First-principles data

Task: estimate the HSE06 hybrid DFT result for BiZrY (I4/mmm, No. 139).
Answer: density of states within about 0.2 eV of the Fermi level 0.812 states/eV per atom

Task: estimate the GW (G0W0 from PBEsol) result for CdCuCsSe2 (Cmme, No. 67).
Answer: computed band gap 2.71 eV

Task: estimate the HSE06 hybrid DFT result for CoAsP (P2_1/c, No. 14).
Answer: mean distance from Co to its 7 nearest neighbours 2.323 Å

Task: estimate the HSE06 hybrid DFT result for a neutral Ge-on-Ca antisite in Ca6GeO8 (Fm-3m) (30-atom cell).
Answer: mean outward shift of the defect site's first shell of neighbours 0.052 Å and largest shift of a host atom 0.228 Å